First-principles data

At the optB86b-vdW level, BiAsTeSe$_{2}$ (R3m, #160) shows a ρ of 6.85 g/cm3 and a formation energy with respect to competing phases of 5 meV/atom.
At the r2SCAN level, CuMg7(O2)8 (P-1) shows a ΔH$_{f}$ of -1.66 eV per atom.
Experimentally, FeGeO3 (phase not stated) has a bulk modulus of 90 GPa. At the r2SCAN+U level, FeGeO$_{3}$ clinopyroxene (C2/c, #15) shows a bulk elastic modulus of 125 GPa.
At the r2SCAN, for its lowest face level, BaMg$_{9}$Rh$_{2}$ (I4$_{1}$/amd, #141) shows an E$_{surf}$ of 0.79 J/m² and a work function Φ of 3.08 eV.
As measured, TlI (Cmcm) has an electron affinity of 3 eV and an ionisation energy of 5.6 eV (photoelectric emission). According to r2SCAN+rVV10, the (010) face of orthorhombic TlI (remark: about 0.3 eV more on a face of like energy) has an electron affinity at the semilocal level of 2.94 eV and a semilocal IP of 5.29 eV.
At the r2SCAN level, the (112) face of BaPtSn$_{3}$ (I4mm, #107) shows a r2SCAN E$_{ads}$(H$_{2}$O, molecular) of -0.69 eV.
According to r2SCAN, the (010) face of TiTa$_{2}$O$_{6}$ (P$\bar{1}$, #2) has a surface energy of 1.34 J/m².
At the r2SCAN level, Hf$_{15}$ZrC$_{8}$N$_{8}$ (P1, #1) shows an atomic volume of 12.1 Å^3/atom.